Mg2GdAg in I4/mmm was studied in WC, where its theoretical electronic band gap equals 0.00 eV.
K3NaAu2As2 in Pm was studied in PET-OMAD-S (machine-learned potential), where its lowest zone-centre optic mode frequency (negative when imaginary) equals 47.60 cm^-1.
MoPt4S6Se4 in P3m1 was studied in r²SCAN+rVV10, where its ΔHf equals -0.48 eV per atom.
ScAgO2 in P3m1 was studied in DFT (PBEsol) (remark: without LO-TO splitting), where its top zone-centre optical mode equals 580 cm^-1.
Within HSE06 hybrid DFT, IrCoRhAl4 in Amm2 (+2% biaxial strain in the (001) plane) is found to have a D(E) averaged from about 0.2 eV below to about 0.2 eV above EF of 0.300 states/eV per atom, a strain energy of 12.02 meV per atom and a direction-averaged in-plane stress σip (positive for tension) of 6.417 GPa.
InGa4P2As3 in Imm2 (-2% uniaxial strain along [010]) was studied in DFT (PBEsol), where its directionally averaged hole effective mass (harmonic mean) equals 0.296 m_0, its strain energy equals 3.397 meV per atom and its tension-positive uniaxial stress equals -2.360 GPa.
Within PET-OMat-S (machine-learned potential), SrCaAu2In2 in P-3m1 is found to have a cell volume per atom of 26.2 Å3/atom.
Ca2Al3GaSe8 in Pm was studied in MACE-MPA-0 (machine-learned potential), where its bulk modulus B0 equals 35 GPa.
Within TASK, Si2H7N3O2 in P-1 (remark: doubtful) is found to have a directionally averaged hole effective mass (harmonic mean) of 7.385 m_0.
Within r2SCAN meta-GGA, Ru7Ga3 in C2/m (on the lattice of Fe7Ga3) is found to have a theoretical electronic band gap of 0.00 eV.
Co2Pt2Cu3 in I4mm was studied in SOGGA, where its magnetic moment per atom equals 0.59 Bohr magnetons per atom.
CaBiF6 in C2/m was studied in rev-vdW-DF2, where its D(E) averaged from about 0.2 eV below to about 0.2 eV above EF equals 0.582 states/eV per atom.
Ni2GeS4 in Fd-3m (+3% biaxial strain in the (001) plane) was studied in PET-OMat-S (machine-learned potential), where its cell volume per atom equals 17.4 Å3/atom.
Bi2RuTiO6 in C2/m was studied in DFT (PBEsol), where its mean distance d_avg of the 6 nearest atoms from the Ti site equals 1.971 Å.
Within PBEsol+DMFT, Y2FeAu in P4/mmm (-0.75% biaxial strain in the (001) plane) is found to have a theoretical electronic band gap of 0.00 eV.
Sr6AsP2At3 in C2/m (-2% uniaxial strain along [100]) was studied in r2SCAN meta-GGA, where its directionally averaged hole effective mass (harmonic mean) equals 0.805 m_0, its strain energy equals 2.444 meV per atom and its tension-positive uniaxial stress equals -1.032 GPa.